DFT results

Crystal  Space group  System  Functional  Remark  Enthalpy of formation [eV atom⁻¹]  measured
Sr2HfRuO6  I4/m, #87  -  LDA  doubtful: it includes the strain energy of another functional's geometry  -3.00  -
SnPtS2Se2  -  two-dimensional crystal  r2SCAN  -  -0.47  -
HfTiPtSe6  P3m1  -  r2SCAN  doubtful: it includes the strain energy of another functional's geometry  -1.08  -
TiV2NbO8  Cmmm  -  RPBE  doubtful: it includes the strain energy of another functional's geometry  -2.43  -
LiCaSn  P-6m2, #187  -  r2SCAN  -  -0.64  -
Sc4In3GaN8  Pm  -  LDA  doubtful: it includes the strain energy of another functional's geometry  -1.20  -
CrCoP  Pmn21, #31  -  PBE  -  -0.59  -
K2LuCuI6  Fm-3m, #225  -  vdW-DF2  doubtful: it includes the strain energy of another functional's geometry  -1.55  -
La2TiMnO6  Fm-3m, #225  -  PBE  doubtful: it includes the strain energy of another functional's geometry  -2.80  -
SnSi2Ge3  I-4m2  -  AM05  -  0.06  -
Pb2SiN4  I-42d, #122  -  PET-MAD-S 1.6 (machine-learned potential)  -  0.29  -
B1 ZrC  -  -  PBE  -  -0.95  formation enthalpy -44 kcal/mol (NaCl type, 298 K)